DFT results

According to r²SCAN+rVV10, non-crystalline B₀.₈H₀.₂ (1.748 g/cc) (remark: a learned potential made the glass) has an elastic modulus of 159.865 GPa, an average number of nearest neighbors per atom of 6.002, an average bond length of 1.790 Å, a formation energy E_f of 0.149 eV atom⁻¹ and a hydrostatic pressure P of -2.032 GPa.
At the r²SCAN+rVV10 level, non-crystalline Si₀.₅₇C₀.₀₈H₀.₃₅ (2.213 g/cc) (remark: a learned potential made the glass) shows an elastic modulus of 92.710 GPa, an average number of nearest neighbors per atom of 4.031, an average bond length of 2.285 Å, a formation energy E_f of 0.153 eV atom⁻¹ and a hydrostatic pressure P of 6.296 GPa.
At the r²SCAN+rVV10 level, non-crystalline B₄₃Si₅₇ (2.336 g/cc) (remark: a learned potential made the glass) shows an elastic modulus of 144.047 GPa, an average number of nearest neighbors per atom of 4.680, an average bond length of 2.082 Å, a formation energy E_f of 0.312 eV atom⁻¹ and a hydrostatic pressure P of -2.453 GPa.
At the r²SCAN+rVV10 level, non-crystalline Si₀.₄₃C₀.₁₉H₀.₃₈ (2.251 g/cc) (remark: a learned potential made the glass) shows an elastic modulus of 98.265 GPa, an average bond length of 2.117 Å, a formation energy E_f of 0.131 eV atom⁻¹ and a hydrostatic pressure P of 6.243 GPa.
According to r²SCAN+rVV10, non-crystalline Si₀.₃₉C₀.₂₆H₀.₃₅ (1.929 g/cc) (remark: a learned potential made the glass) has an elastic modulus of 80.671 GPa, an average bond length of 1.937 Å, a formation energy E_f of 0.077 eV atom⁻¹ and a hydrostatic pressure P of -1.183 GPa.
At the r²SCAN+rVV10 level, non-crystalline Si₀.₆₇C₀.₀₈H₀.₂₅ (2.216 g/cc) (remark: a learned potential made the glass) shows an elastic modulus of 102.402 GPa, an average number of nearest neighbors per atom of 3.998, an average bond length of 2.297 Å, a formation energy E_f of 0.187 eV atom⁻¹ and a hydrostatic pressure P of 2.517 GPa.
At the r²SCAN+rVV10 level, non-crystalline C₈₃Si₁₇ (2.318 g/cc) (remark: a learned potential made the glass) shows an elastic modulus of 223.526 GPa, an average number of nearest neighbors per atom of 3.253, an average bond length of 1.635 Å, a formation energy E_f of 0.550 eV atom⁻¹ and a hydrostatic pressure P of -4.113 GPa.
According to r²SCAN+rVV10, non-crystalline Si₀.₇₁B₀.₂₂H₀.₀₇ (2.265 g/cc) (remark: a learned potential made the glass) has an elastic modulus of 121.790 GPa, an average number of nearest neighbors per atom of 4.320, an average bond length of 2.207 Å, a formation energy E_f of 0.283 eV atom⁻¹ and a hydrostatic pressure P of -1.123 GPa.